DFT results

Compound; Space group; Theory; Remark; E_form [eV/atom]
Cu2ZnSnSeTe3; #40; vdW-DF-cx; doubtful: it includes the strain energy of another functional's geometry; -0.1